First-principles data

[OFR2] Ag1 Pd2 Sn1 (space group Fm-3m): calculated band gap Eg = 0.00 eV
[HSE06] Cu4 Hg2 S5 Si2 Te3 (space group Pm): calculated band gap Eg = 0.79 eV
[HSE06] (010) Co3 Ni6 Pd1 surface (space group P21/m), film 7.0 angstroms in thickness: calculated band gap Eg = 0.00 eV
[HISS] (100) Cu4 Ni4 Pd1 surface (space group I4/mmm), film 7.6 angstroms in thickness: calculated band gap Eg = 0.00 eV
[r²SCAN] (10-10) Ag1 F2 Rb1 surface (space group R-3m), film 7.1 angstroms in thickness: calculated band gap Eg = 2.34 eV
[PBEsol] Br6 Fr2 W1 (space group Fm-3m): calculated band gap Eg = 0.00 eV
[HSE06] MnO2 (space group Fd-3m), (001) surface, 6.0 Å film (remark: not the ground state): calculated band gap Eg = 2.53 eV [observed: bulk MnO2 (pyrolusite, P42/mnm): band gap = 0.25 eV]
[HISS] HfZrSn (space group P-62m), (10-10) surface, 20.0 Å film: calculated band gap Eg = 0.00 eV
[HSE06+D3] CaI2 (space group R-3m), sheet, 2 layers: calculated band gap Eg = 4.97 eV [observed: bulk CaI2 (P-3m1): band gap = 6.0 eV]
[HSE06] CoNiCu2 (space group P-6m2), (11-20) surface, 4.9 Å film: calculated band gap Eg = 0.00 eV
[LDA] (010) Al1 La2 Si1 surface (space group Amm2), film 9.0 angstroms in thickness: calculated band gap Eg = 0.00 eV
[HSE06] Mg6S5Te (space group C222): calculated band gap Eg = 3.48 eV